DFT results

We ran r²SCAN+rVV10 on the etch step (*O)Si(OH)3 + H2O(g) → *OH + Si(OH)4(g) (H2O breaking the last Si-O back bond; once the site has reacted with 2 H2O) on low quartz SiO2(10-10) with 7.6 vicinal silanols per square nanometre (1.31 nm² supercell) and found that its zero-point correction to the activation barrier (from the adsorbed state) is -0.09 eV, its zero-point correction to the transition-state energy (relative to the separated reactants) is 0.04 eV, its zero-point correction to the adsorption energy before reaction is 0.13 eV and its zero-point correction to the reaction energy (from the separated reactants to the separated products) is 0.01 eV.